First-principles data

compound	case	theory	remark	fraction of the band's vibrational character from the assigned motion [%]
otherwise H-covered Si(110)	band of the torsion of SiH bonded to Si (mixed with the bend of H bonded to two Si; one mode per cell) at the reacting site after the step SiH3* → SiH* + H2(g) (at two bonded surface atoms (Si-SiH3 and Si-H)), 1.3 nm² cell	r2SCAN+rVV10	the product may have lower forms	46
hydroxylated monoclinic HfO2(-111), with 2.3 terminal OH and 2.3 bridging OH per nm²	band of the skeletal bend at C bonded to two C and N (mixed with the Hf-N stretch of NH bonded to C and Hf; skeletal bend at Hf bonded to N and six O; the 4th highest in wavenumber of 4 such; one mode per cell) at the reacting site after the step OH* + aniline → NHPh* + H2O, 1.3 nm² cell	r2SCAN+rVV10	the product may have lower forms; less sure, as it couples to atoms that were held	27
hydroxylated α-Al2O3(0001), with 15.3 bridging OH per nm²	band of the antisymmetric deformation of CH3 bonded to C (mixed with the antisymmetric deformation of CH3 bonded to O; 4 modes per cell) at the reacting site after the step O-H* + Hf(MeCp)2Me(OMe) → O-Hf(MeCp)2(OMe)* + CH4, 1.4 nm² cell	r2SCAN+rVV10	the product may have lower forms	58
clean Ge(001)-2×1	band of the wag of SiH2 bonded to Ge and Si (mixed with the twist of SiH2 bonded to Ge and Si; one mode per cell) at the reacting site after the step Si2H6(g) → Si2H5* + H* (at neighbouring atoms of two dimers in one row (bare Ge and bare Ge)), 2.6 nm² cell	r2SCAN+rVV10	the product may have lower forms	60